First-principles data

r2SCAN meta-GGA gives orthorhombic LaCuSnSeS$_{2}$ (Cmcm, no. 63) a field gradient Vzz (La) of 4.13 ×10²¹ V/m², a field gradient's asymmetry (La) of 0.03, a quadrupole coupling size (La) of 20.6 MHz, a highest NQR line (La) of 4.41 MHz, a field gradient Vzz (Cu) of 2.11 ×10²¹ V/m² and a field gradient's asymmetry (Cu) of 0.87. r2SCAN meta-GGA gives Ca2Ga3 (Fdd2) a field gradient Vzz (Ca) of -0.57 ×10²¹ V/m², a field gradient's asymmetry (Ca) of 0.78, a quadrupole coupling size (Ca) of 0.561 MHz and a highest NQR line (Ca) of 0.112 MHz.